DFT results

Ba$_2$Y$_2$Ag$_2$SeS$_5$ (space group Cm); MACE-MPA-0 (machine-learned potential); formation energy from the elements: -1.60 eV atom⁻¹
Cu$_2$GaScTe$_4$ (space group I$\bar{4}$); DFT-PBEsol (remark: doubtful); hole effective mass (harmonic mean over directions): 1.158 mₑ
HfTiZn (space group P4/nmm); DFT-PBEsol; mean atomic volume: 17.4 Å^3/atom
CdSnS2 (space group R-3m); DFT-PBEsol (remark: without LO-TO splitting); highest optical phonon frequency at Γ: 244 1/cm